formula; space group; case; functional; mean outward relaxation of the nearest neighbours around the defect [Å]; largest displacement magnitude among host-lattice atoms [Å]
AuBa2Cu; Amm2; neutral point defect V_Ba (6-fold site), supercell of 24 atoms; DFT (r2SCAN); 0.119; 0.250
Co2PtTe4; Fd-3m; neutral point defect V_Pt, supercell of 28 atoms; DFT (r2SCAN); -0.015; 0.022
SrPt3P; C2/m; neutral Sr vacancy, 30-atom cell; DFT (r2SCAN); -0.074; 0.347
AsPd2SnSr; P4/nmm; neutral point defect V_As, supercell of 30 atoms; DFT (r2SCAN); 0.060; 0.096
Ag3TeS3; P21/m; neutral Te-on-Ag antisite (5-fold site), 28-atom cell; DFT (PBEsol); 0.035; 0.816
AsIn7Sb6; R3m; neutral point defect V_Sb (site 4 of 6), supercell of 42 atoms; DFT (r2SCAN); -0.444; 0.562
GeSi; P-4m2; neutral point defect V_Ge (next to 2 Ge and 2 Si), supercell of 64 atoms; DFT (r2SCAN); -0.228; 0.403
Ge3Pd3Ti2W; Amm2; neutral point defect V_Pd (site 1 of 2), supercell of 36 atoms; DFT (r2SCAN); -0.095; 0.375